{"formula": "PbSn5Se6", "sg": "#12", "case": "(0 1 0) surface, 19.0 Å thin film", "xc": "PBEsol", "remark": "doubtful", "vacuum work function [eV]": 4.40}
{"formula": "K5AuO2Te", "sg": "P4/mmm, no. 123", "case": "neutral tellurium on the gold site, supercell of 36 atoms", "xc": "r2SCAN+D3(BJ)", "calculated maximum gap around the Fermi energy [eV]": 1.845, "calculated energy of the lowest unoccupied state relative to the highest occupied state [eV]": 0.000}
{"formula": "Ti3MoIr2", "sg": "#65", "case": "(1 0 0) surface, 6.5 Å thin film", "xc": "SG4", "DOS near E_F (about ±0.2 eV) [states/eV per atom]": 0.910}
{"formula": "cubic barium tin oxide", "case": "Cu_i× center, 40-atom supercell, referenced to the pure elements", "xc": "vdW-DF-cx", "remark": "doubtful: it includes the strain energy of another functional's geometry", "formation energy [eV]": 4.33}
{"formula": "Mg2Zn3S5", "sg": "I-4m2", "case": "(100) surface, 5.8 Å film", "xc": "HISS", "remark": "doubtful: it includes the strain energy of another functional's geometry", "surface energy [J/m^2]": 0.61}
{"formula": "Hf2Nb2C3", "sg": "#12", "case": "(0 0 1) surface, 10.7 Å thin film", "xc": "HSE06", "DOS near E_F (about ±0.2 eV) [states/eV per atom]": 0.393}
{"formula": "W2TiMoTe8", "sg": "#187", "case": "V_Te× center (site 4 of 4), 36-atom supercell, referenced to the pure elements", "xc": "rVV10", "formation energy [eV]": 0.32}
{"formula": "HfNb5C4", "sg": "C2/m", "xc": "SevenNet-0 (machine-learned potential)", "G_H [GPa]": 85.04, "polycrystalline Young's modulus (Hill) [GPa]": 227.4, "Hill-averaged Poisson ratio": 0.337, "longitudinal wave velocity of the polycrystalline aggregate [km s⁻¹]": 6.369, "v_t (polycrystal) [km s⁻¹]": 3.159, "Θ_D (elastic) [K]": 443.7}
{"formula": "Y6In2N", "sg": "#225", "case": "Ge_In center, 1 out of 8", "xc": "PBEsol", "DOS near E_F (about ±0.4 eV) [states/eV per atom]": 0.724}
{"formula": "Zn5STe4", "sg": "#44", "case": "(1 0 0) surface, 6.3 Å thin film", "xc": "r2SCAN", "VBM depth below vacuum [eV]": 5.61}
{"formula": "AuRhO2", "sg": "#194", "case": "(10-10) surface, 10.6 Å thin film", "xc": "r2SCAN", "VBM depth below vacuum [eV]": 4.99}
{"formula": "Rh2CuAl8", "sg": "#12", "case": "V_Rh× center, supercell of 33 atoms", "xc": "r2SCAN", "DOS near E_F (about ±0.4 eV) [states/eV per atom]": 0.277}
{"formula": "Ca3Mg3In8", "sg": "#12", "case": "Ca_i× center, supercell of 28 atoms", "xc": "PBEsol", "DOS near E_F (about ±0.4 eV) [states/eV per atom]": 0.400}
{"formula": "InAlCl6", "sg": "#5", "xc": "r2SCAN+rVV10", "orientationally averaged effective hole mass (harmonic average) [m_0]": 2.072}
{"formula": "FeCo2InN", "sg": "#10", "case": "Cr_Co center, 1 out of 12", "xc": "r2SCAN", "DOS near E_F (about ±0.4 eV) [states/eV per atom]": 0.489, "spin polarisation near the Fermi level [%]": -49.66, "total spin magnetic moment of the cell [μB]": 28.21, "maximum spin magnetic moment on a single atom [μB]": 2.558}
{"formula": "Nb6CoRh", "sg": "#200", "xc": "PBEsol+DMFT", "largest long-lived d-shell local moment in the paramagnetic state [μB]": 0.329, "largest instantaneous d-shell magnetic moment [μB]": 1.735, "m*/m_band": 1.245}
{"formula": "ZrNi12", "sg": "C2/m", "case": "Au substituting for Ni (12-fold site), 1 in 24", "xc": "r2SCAN", "substitution energy [eV]": 0.48}
{"formula": "Al2PAs", "sg": "#21", "case": "Te_As center (site 1 of 2), 1 out of 12", "xc": "r2SCAN+SOC", "remark": "doubtful: it includes the strain energy of another functional's geometry", "substitution energy [eV]": 1.32}
{"formula": "Sc2Pd9Te", "sg": "#123", "xc": "PBEsol", "compression modulus [GPa]": 169}
{"formula": "MgCuO2", "sg": "#67", "xc": "LDA", "DOS near E_F (about ±0.4 eV) [states/eV per atom]": 0.275}
{"formula": "Sn2SeTe", "sg": "#141", "xc": "r2SCAN", "atomic volume [Å³/atom]": 29.9}
{"formula": "Y4TaN5", "sg": "#79", "case": "(1 1 0) surface, 10.5 Å thin film", "xc": "HSEsol", "remark": "doubtful: it includes the strain energy of another functional's geometry", "surface energy [J/m^2]": 2.00}
{"formula": "Zr8Ga3Co", "sg": "#89", "xc": "r2SCAN", "v_t (polycrystal) [km s⁻¹]": 1.783, "Θ_D (elastic) [K]": 222.1}
{"formula": "Ti3W2Zn", "sg": "P4/mmm", "case": "(110) surface, 6.7 Å film", "xc": "HSE06", "remark": "doubtful: it includes the strain energy of another functional's geometry", "surface energy [J/m^2]": 2.48}
{"formula": "TiMo2TaSe8", "sg": "#25", "case": "Bi_Mo center (site 2 of 2), 1 out of 8", "xc": "r2SCAN", "DOS near E_F (about ±0.4 eV) [states/eV per atom]": 0.445}
{"formula": "quadruple perovskite YFe4Cu3O12", "sg": "Im-3", "case": "neutral Cu vacancy, 40-atom cell", "xc": "WC", "DOS near E_F (about ±0.4 eV) [states/eV per atom]": 0.526, "spin polarisation near the Fermi level [%]": -19.21, "total spin magnetic moment of the cell [μB]": 21.87, "maximum spin magnetic moment on a single atom [μB]": 2.401}
{"formula": "YPt2Ge", "sg": "#62", "case": "(1 1 0) surface, 7.6 Å thin film", "xc": "HSE06", "DOS near E_F (about ±0.2 eV) [states/eV per atom]": 0.336}
{"formula": "Y3Zr2N4", "sg": "#164", "case": "W_Zr center, 1 out of 8", "xc": "MS-PBEl", "remark": "doubtful: it includes the strain energy of another functional's geometry", "substitution energy [eV]": 4.01}
{"formula": "TiNb5", "sg": "#65", "case": "(1 0 0) surface, 9.2 Å thin film", "xc": "HSE06", "DOS near E_F (about ±0.2 eV) [states/eV per atom]": 1.038}
{"formula": "Hf2ZrTiN2", "sg": "#38", "case": "Hf_Zr× center, supercell of 24 atoms", "xc": "HSE06", "DOS near E_F (about ±0.4 eV) [states/eV per atom]": 0.342}
{"formula": "TlInF3", "sg": "#12", "case": "(0 1 0) surface, 6.5 Å thin film", "xc": "HISS", "calculated direct gap E_g,dir [eV]": 3.216}
{"formula": "Y2Sc3GaN6", "sg": "#12", "case": "(1 0 0) surface, 13.7 Å thin film", "xc": "r2SCAN", "EA [eV]": 2.27}